formula, system, method, remark, relative energy with respect to the ferroelectric Pca2_1 phase [meV per formula unit]
antipolar orthorhombic (Pbca) Hf0.5Zr0.5O2 with Al on 6.25% of the cation sites and H on 3.12% of the anion sites, "stress-free, one quasi-random Hf15Zr15Al2O62H2 cell", PBEsol, not checked against measurements, -1.8